First-principles data

formula; case; functional; formed H-As bond length in the final state (FS) [Å]
otherwise clean GaAs(001)-β2(2×4); "reaction C2H5* → H* + C2H4(g) (β-hydride elimination; the group's β H atom goes to a surface As atom that is bonded to its site) at a threefold atom at the trench's edge and the dimer atom that it bears (Ga-C2H5 and bare As), 2.55 nm² cell"; r2SCAN+rVV10; 1.51